Calculated properties

Q: What does LAK on r²SCAN geometries give for an O atom (neighbours Ga at 1.85 Å (which has 4 O), Ga at 1.87 Å (4 O), Zn at 2.09 Å (3 O); 3.16 Å from the defect) at an O vacancy (charge 0; the missing O was bonded to 1 In, 1 Ga and 2 Zn; nearest metals Zn at 1.6 Å, Ga at 1.8 Å, Zn at 1.8 Å, In at 2.9 Å and Zn at 3.4 Å) in amorphous In-Ga-Zn-O (In:Ga:Zn = 2:1:2) (remark: such values missed their lab check; a learned potential made the glass)?
A: The quadrupole coupling C_Q of ¹⁷O is 4.85 MHz and the field-gradient asymmetry η is 0.19.

Q: What does DD-RSH-CAM give for interstitial W in monoclinic As2Se3 (space group P21/c) (remark: a lower state may be missing; this method missed its lab check on levels)?
A: The emission width at 300 K (electron capture at charge +1) is 0.22 eV.

Q: What does optB88-vdW//rev-vdW-DF2 give for the reaction CH2NC* → CH2* + CN* on Al/Ir-terminated IrAl(110) (remark: the same calculation in rev-vdW-DF2 missed its lab check)?
A: The activation barrier from the adsorbed reactant is 0.41 eV.

Task: estimate the rev-vdW-DF2//r²SCAN+rVV10 result for the reaction O-MoCl4* + H2O → O-MoCl3(OH)* + HCl (co-reactant's ligand exchange; following O-H* + MoCl5 → O-MoCl4* + HCl; the grafted Mo is bonded to one O of the surface) on hydroxylated alpha-Al2O3 (0001) surface with 15.3 bridging OH groups per square nanometre (slab model with a 1.37 nm² lateral cell) (remark: r2SCAN+rVV10 missed its lab check on barriers).
Answer: activation barrier (from the adsorbed state) 0.82 eV, transition-state energy (relative to the separated reactants) 0.12 eV, reverse barrier (from the adsorbed products) 0.39 eV and overall barrier (largest rise from any state to a later one, desorption included) 0.96 eV

Task: estimate the r2SCAN result for trivalent Si center back-bonded to two Si atoms and one O atom near the Si(001)/HfO2 interface (at a depth of 0.6 Å in Si, measured from interface 2 between its lower (001) face and HfO2) (remark: one site in one model; the same calculation in HSE06 failed its lab check).
Answer: transition level above valence band of Si (+1/0) 0.01 eV and transition level above valence band of Si (0/-1) 0.75 eV

Q: What does r2SCAN give for an O atom (bonded to 1 In, 1 Ga and 1 Zn; 3.26 Å from the defect) at an O vacancy (charge 0; the missing O was bonded to 1 In, 1 Ga and 2 Zn; nearest metals Ga at 1.5 Å, In at 1.9 Å, Zn at 2.4 Å, Zn at 2.5 Å and Zn at 3.6 Å) in amorphous InGaZnO4 of low density (5.24 g/cm³) (remark: not checked against measurements; a learned potential made the glass; with the core hole its sign may differ)?
A: The initial-state O 1s binding-energy shift (relative to its element's mean in the defect-free film) is -0.17 eV and the initial-state O 1s binding-energy shift (relative to the same atom without the defect) is 0.00 eV.

Q: What does harmonic transition-state theory on rev-vdW-DF2 give for the reaction Sc(Me-amd)(Cp)* → Sc(Cp)* + Me-amd* on Al/Sc-terminated Al3Sc(111) (Me-amd: N,N'-dimethylacetamidinate) (remark: this method missed its lab check on barriers; no saddle, and the path may rise further)?
A: The log10 of the forward rate constant in s⁻¹ (200 °C) is 5.1, the log10 of the forward rate constant in s⁻¹ (300 °C) is 6.3, the log10 of the forward rate constant in s⁻¹ (400 °C) is 7.1 and the log10 of the backward rate constant in s⁻¹ (300 °C, per site at unit coverages) is 12.0.

Q: What does PBEsol on HSE06 geometries give for the model's 2 O atoms bonded to two Si and one Zr in the amorphous SiO2 in a stack of a-ZrO2/a-SiO2 stack (remark: atoms' shifts narrowly missed their lab check; one small model of the interface; includes this model's interface dipole)?
A: The mean initial-state O 1s binding-energy shift (relative to the mean line inside the amorphous ZrO2) is 0.95 eV, the lowest initial-state O 1s binding-energy shift (relative to the mean line inside the amorphous ZrO2) is 0.82 eV and the highest initial-state O 1s binding-energy shift (relative to the mean line inside the amorphous ZrO2) is 1.07 eV.

Q: What does rev-vdW-DF2//r²SCAN+rVV10 give for the reaction Mo(CO)6 → Mo(CO)5* + CO* at a full inhibitor layer of N,N-dimethylaniline (bound by PhNMe2 → C8H10N* + ½ H2; 2.0 per nm²), less one molecule per cell, on pristine W(110) (1.48 nm² of surface per supercell) (remark: not checked against measurements; from a constrained structure, not a true saddle; other bonds change too)?
A: The transition-state energy (relative to the separated reactants) is -4.71 eV and the shift of the transition-state energy by the inhibitor (inhibited less uninhibited surface, each at its best site) is 0.14 eV.

Task: estimate the ωB97M-V//r²SCAN+rVV10 result for the reaction Ru(cymene)(chd·H)* + H2 → Ru(chd·H)(H2)* + cymene (with further changes of bonds) on methylated amorphous SiO2 (a model of SiOCH), with 2.8 Si-CH3 and 1.4 OH per nm², carrying the product of O-H* + Ru(cymene)(chd) → O-Ru(cymene)(chd·H)* (1.45 nm² cell) (remark: not checked against measurements; a lower path may exist; one patch of a glass that a learned potential made; the slab may have a lower form).
Answer: activation barrier (from the adsorbed state) 1.52 eV and transition-state energy (relative to the separated reactants) 1.42 eV

Q: What does DD-PBE0 give for one Cl atom replacing one O atom in amorphous In-Ga-Zn oxide (In:Ga:Zn atomic ratio 1:1:2) (at an O site with original Zn–O bonds of 1.97 and 2.07 Å and In–O bonds of 2.13 and 2.29 Å) (remark: a learned potential made the glass; not checked against measurements; one site in one model; includes a lasting rearrangement of the glass)?
A: The transition level below conduction band (+1/-1) is -0.87 eV.

Task: estimate the LAK on r²SCAN geometries result for an In atom (bonded to 5 O; 3.95 Å from the defect) at interstitial H (charge +1; as a hydroxyl; nearest metals Zn at 2.5 Å, In at 2.7 Å, Zn at 2.8 Å, Ga at 3.0 Å and Zn at 3.0 Å) in amorphous In-Ga-Zn-O (In:Ga:Zn = 1:3:2) (remark: such values missed their lab check, which had only other elements; a learned potential made the glass).
Answer: quadrupole coupling C_Q of ¹¹⁵In 408 MHz

Task: estimate the RPBE at r²SCAN's lattice result for the H_i–As_C center in diamond (C) (charge 0, C3v symmetry, local vibrational mode: the highest of 2, mainly a stretch of As-H).
Answer: harmonic wavenumber 2726 cm-1

Q: What does binary-encounter-Bethe (BEB) theory on Hartree-Fock orbitals with an ωB97M-V threshold give for gaseous W(CO)2(PH3) (name: dicarbonyl(phosphine)tungsten) (remark: not checked against measurements; Hartree-Fock's electronic state may differ from DFT's)?
A: The electron-impact ionization rate coefficient (Maxwellian electrons, kT = 2 eV) is 1.9e-15 m³/s, the electron-impact ionization rate coefficient (Maxwellian electrons, kT = 3 eV) is 9.1e-15 m³/s, the electron-impact ionization rate coefficient (Maxwellian electrons, kT = 5 eV) is 3.8e-14 m³/s and the electron-impact ionization rate coefficient (Maxwellian electrons, kT = 10 eV) is 1.5e-13 m³/s.

Task: estimate the optB88-vdW//rev-vdW-DF2 result for the reaction Mo(C6H6)2* → Mo(cyclo[CCHCHCHCHCH])(C6H6)* + H* on Mo(110) precovered with 11.4 H per nm² (slab area 1.75 × 10⁻¹⁴ cm² per cell) (remark: the same calculation in rev-vdW-DF2 missed its lab check on clean surfaces' barriers; the barrier may be too high, as the path starts above the reactants' lowest state; any barrier to entering the layer is left out).
Answer: energy of the transition state relative to the gas-phase reactant -0.84 eV

Q: What does CCSD(T)//ωB97X-D3(BJ) give for the gas-phase dissociative electron attachment e⁻ + tBuOH → tBu⁻ + OH (parent molecule: tert-butanol) (remark: not checked against measurements)?
A: The thermochemical threshold energy at 0 K is 4.09 eV.

Q: What does r²SCAN+rVV10 give for the reaction N-H* + Hf(NMe2)4 → N-Hf(NMe2)3* + HNMe2 (first ligand exchange) on TiN(111), with a full layer of NH in the places of the next N (slab model with a 0.93 nm² lateral cell) (remark: crowded by its periodic images)?
A: The Bader charge of the reacting Hf atom at the transition state is 2.46 e.

Q: What does HSE06-D3(BJ)//r²SCAN+rVV10 give for the reaction Ru(tmm)(CO)3 → Ru(tmm)(CO)2* + CO (Ru(tmm)(CO)3 = tricarbonyl(trimethylenemethane)ruthenium) at a full inhibitor layer of butanethiol (bound by BuSH + OH* → C4H9S* + H2O; 3.1 per nm²), less one molecule per cell, on amorphous Ta2O5 surface bearing 4.7 OH groups per nm² (1.27 nm² of surface per supercell) (remark: not checked against measurements; an unconfirmed saddle; one patch of a glass that a learned potential made; the slab has a lower form)?
A: The transition-state energy (relative to the separated reactants) is 1.21 eV, the activation barrier (from the adsorbed state) is 2.30 eV and the shift of the transition-state energy by the inhibitor (inhibited less uninhibited surface, each at its best site) is 0.56 eV.

Task: estimate the PBEsol + Kubo-Greenwood result for randomly placed interstitial C atoms in CuAl2 (space group I4/mcm) (6.2 per 100 lattice sites, atoms at rest, averaged over directions) (remark: not checked against measurements).
Answer: residual resistivity 55.7 μΩ cm and residual resistivity per defect concentration 9.0 μΩ cm per % of sites

Q: What does ωB97M-V with measured sublimation enthalpies and rev-vdW-DF2's formation energy of the solid give for the reaction NbF5(g) + 13/2 SiH2I2(g) → NbSi2(s) + 5/4 SiF4(g) + 13/4 SiI4(g) + 13/2 H2(g) (remark: this method missed its lab check)?
A: The reaction enthalpy at 298 K is -4.66 eV.

Q: What does r²SCAN on r²SCAN+rVV10 geometries give for a free-standing (010) film of 6 cation layers cut from antipolar orthorhombic (Pbca) HfO2 (indexed on a 10.0 × 5.2 × 5.0 Å cell, with 5 H2O taken up on each face per 50 Å² cell) (remark: not checked against measurements; some molecules are loosely bound and turn easily; sensitive to the arrangement of H)?
A: The magnitude of the difference between its faces' vacuum levels is 0.00 eV.

Task: estimate the r²SCAN+rVV10 result for the reaction H* + H* → H2(g) (recombinative desorption) with one atom from each of two neighbouring top atoms that aren't dimerised (SiH-H and SiH-H) on H-covered Si(001)-2×1, strained by −3.0% in its plane (slab model with a 2.22 nm² lateral cell) (remark: this method missed its lab check on barriers; a lower path may exist).
Answer: activation barrier 2.67 eV and reverse barrier (from the adsorbed products) 2.57 eV

Q: What does ωB97M-V//ωB97X-D3(BJ) give for the gas-phase dissociation Ti(NMe2)(OH)3⁺ → Ti(OH)3 + NMe2⁺ (remark: not checked against measurements; a ground state's spin is unsure; the ion is taken intact, though it has a lower isomer)?
A: The dissociation energy at 0 K is 4.18 eV.

Task: estimate the r²SCAN + a wind-force scattering model result for the jump of one host Al atom into a neighboring Al vacancy in Ru2Al3 (space group I4/mmm) (2.77 Å jump with fractional vector 0, 0, -0.19, from the 2a Al site to the 4e Al site) (remark: this method missed its lab check; its sign is often wrong in transition metals).
Answer: electron-wind coefficient K, the wind's effective charge times the resistivity (negative if pushed along the electron flow) (current along the jump) -92 μΩ cm

Q: What does ωB97X-D3(BJ) give for the reactant complex of the gas-phase reaction Si(OCH3)3(CH2CH2CH3) + Si(OH)(OSiH3)3 → Si(OCH3)2(CH2CH2CH3)(OSi(OSiH3)3) + CH3OH (singlet; second reactant: a molecular model of a lone silanol; surface modeled: silica)?
A: The entropy at 298 K and 1 bar relative to the separated reactants is -226.2 J/(mol K) and the total Hirshfeld charge on the first reactant's atoms is 0.18 e.

Q: What does rev-vdW-DF2 give for few-layer WSe2 (5 layers, AbA BcB AbA CaC AbA stacking order) (stacking notation starts at the bottom, capitals mark anions) (remark: not checked against measurements)?
A: The valence band maximum relative to the vacuum above is -5.075 eV and the conduction band minimum relative to the vacuum above is -4.028 eV.

Task: estimate the LAK + Boltzmann transport result for PdSi(010) (MnP structure type) covered by a thin melt-quenched TiN overlayer (layer areal density 44 atoms/nm², average of 2 samples, 137 Å² in-plane cell) (remark: the same calculation in r2SCAN missed its lab check on pure metals; a learned potential made the layer; so thin a layer can crystallize, which makes the result depend on the cell; a lower electronic state was found but not used).
Answer: diffuseness 1 - p of electron scattering (share of drift momentum lost, 0 if specular) 0.902, added resistivity times thickness per surface of a thick film (averaged over current directions) 20.43 μΩ cm nm, added resistivity times thickness per surface of a thick film (current along [100]) 15.44 μΩ cm nm and added resistivity times thickness per surface of a thick film (current along [001]) 25.43 μΩ cm nm

Q: What does r²SCAN+rVV10//rev-vdW-DF2 give for the elementary step CHCHCHCHCH* + * → CHCHCHCHC* + H* on Ru(10-11) (remark: not checked against measurements)?
A: The reaction energy (each species adsorbed separately) is -0.77 eV.

Task: estimate the r²SCAN on r²SCAN+rVV10 geometries result for a surface Ir atom (bonded to 9 Ir, and to C of the adsorbate; 1.1 Å below the adsorbate-free surface's top heavy atom) beside intact adsorbed hexafluorobutadiene on Ir(111), with a quarter layer of O in fcc hollows (2×2) (coverage 0.98 per nm²) (remark: at best metastable, as a reacted form is lower; a bond of the surface opens).
Answer: Bader charge of Ir (ground state) 0.07 e and Bader charge of Ir (with the core hole, counting its charge) -0.10 e

Task: estimate the r2SCAN result for a Si vacancy with added 2 H near the interface of SiO2 on Si(001) (model 3) (3.4 Å into the Si from interface 1) (remark: one site in one model; includes a wider rearrangement of the stack; not checked against measurements).
Answer: binding energy (positive if bound) relative to 2 separate atoms of interstitial H 8.3 Å into the Si (Fermi level at the CBM of Si) 4.02 eV

Task: estimate the harmonic transition-state theory on r²SCAN+rVV10//rev-vdW-DF2 result for the reaction RuH(PF3)* → RuH* + PF3* on Al-terminated RuAl(100) (remark: the same calculation in rev-vdW-DF2 missed its lab check on barriers).
Answer: log10 of the forward rate constant in s⁻¹ (200 °C) -7.2, log10 of the forward rate constant in s⁻¹ (300 °C) -3.5 and log10 of the forward rate constant in s⁻¹ (400 °C) -1.0

Q: What does r2SCAN give for antipolar orthorhombic (Pbca) ZrO2 with Si on 6.25% of the cation sites (clamped to the polar phase's (111) plane at -2% biaxial strain, in its own lowest orientation, one quasi-random Zr30Si2O64 cell) (remark: not checked against measurements; the polar phase is strongly distorted)?
A: The energy relative to the polar Pca21 film is 9.3 meV per formula unit.